DFT results

Rh2Ir2Si3Sb [P21/c], (100) surface
functional: r2SCAN
r2SCAN molecular adsorption energy of H2O: -0.17 eV

Lu2ScSiC [Cmcm]
functional: r2SCAN
calculated energy band gap: 0.0 eV

Na2CaMn2V2SiO12 [I41/acd]
functional: r2SCAN
density: 3.80 g/cm3
energy relative to competing phases: 5 meV per atom
cohesive energy E_c: 5.54 eV atom⁻¹

ZnGa2SiP4 [I-42m], (110) face
functional: r2SCAN
surface formation energy: 0.9 J m⁻²

zinc chromite (ZnCr2O4) [Fd-3m], (100) face
functional: the study of adsorption in HSE06 (starting from r2SCAN's structures)
HSE06 adsorption energy of CO: -0.49 eV

MoTeO6 [P2_1]
functional: r2SCAN+U
cell volume per atom: 12 Å³/atom

Pr3NiCl3 [I4_132]
functional: r2SCAN+rVV10
ΔH_f: -1.7 eV atom⁻¹

Pt3Si [Pnma]
functional: r2SCAN
calculated energy band gap: 0.0 eV

Ti3Cu2C2 [R-3m]
functional: r2SCAN
net magnetization: 0.0 μ_B/atom

aluminum antimonate (AlSbO4) [I4_1md]
functional: r2SCAN
shear modulus G: 131 GPa
Young's modulus E: 329 GPa

KHg2I [Cmcm]
functional: r2SCAN+rVV10
net magnetization: 0.0 μ_B/atom

Ni15CuSb4 [P4/mmm]
functional: r2SCAN
remark: the magnetic order is undecided
net magnetization: 0.1 μ_B/atom

KLaF4 [P-6]
functional: PBEsol
density: 4.62 g/cm3

ZnSO4 [Pna21]
functional: HSE06
calculated energy band gap: 6.3 eV

Pd3CuAs8 [R-3], compare: mixture
functional: LDA
volume in the local-density approximation: 17.26 Å³/atom
energy of formation ΔE_f (DFT-LDA): -0.260 eV atom⁻¹

MgNi26Pd2In8Ga3N8 [Pm], (100) face, no spin
functional: r2SCAN
surface formation energy: 1.3 J m⁻²

Ta3Co2OsN [Fd-3m], (111) face, no spin
functional: r2SCAN
surface formation energy: 2.7 J m⁻²

NiPt3Al6 [P-3m1], (10-10) face, no spin
functional: r2SCAN
surface formation energy: 1.6 J m⁻²

chalcopyrite BeGeP2
functional: r2SCAN
density: 3.41 g/cm3
energy relative to competing phases: -41 meV per atom
cohesive energy E_c: 3.95 eV atom⁻¹

BiScSe [P4/nmm]
functional: r2SCAN+rVV10
cell volume per atom: 25 Å³/atom

BaScSi [P4/nmm]
functional: r2SCAN+rVV10
shear modulus G: 19 GPa
Young's modulus E: 50 GPa

SrCaLaCu2ZnSi3 [C2/m]
functional: r2SCAN
calculated energy band gap: 0.0 eV

ScMo26 [Im-3m]
functional: r2SCAN
net magnetization: 0.0 μ_B/atom

In15NbMo8O48 [Cmm2]
functional: r2SCANh
density: 6.37 g/cm3
energy relative to competing phases: 51 meV per atom

ScSeS [P-1], (011) face
functional: r2SCAN
surface formation energy: 0.2 J m⁻²

Ca3Ga3Ge2SbO14 [P321]
functional: PBEsol
ΔH_f: -2.2 eV atom⁻¹

ScMn6Ge6 [P6/mmm], double counting: fixed, kelvin: 600
functional: r2SCAN+DMFT at 600 K with a fixed double counting
spectral weight on magnetic ions normalised to the total at the poorer edge of the DMFT energy gap, assigned 0 if there is no gap or a broad band sets it: 0.00 %

LiMg2AlTeSe3 [P-3m1]
functional: r2SCAN+rVV10
shear modulus G: 23 GPa
Young's modulus E: 58 GPa

Fe2Cr3O12 [Pbcn], (100) surface
functional: r2SCAN+U+rVV10
ionization energy: 8.2 eV

NaMn2FeO6 [P63/mcm]
functional: r2SCAN+U
density: 3.76 g/cm3
energy relative to competing phases: 48 meV per atom

chalcopyrite beryllium silicon nitride, interstitial H atom
functional: r2SCAN
difference in total cell magnetic moment (with minus without one interstitial H atom): 0.96 Bohr magnetons

Sr4YBi2AlO12 [P-1]
functional: G0W0@r2SCAN
calculated difference between the direct and fundamental G0W0 band gaps without excitonic effects: 0.11 eV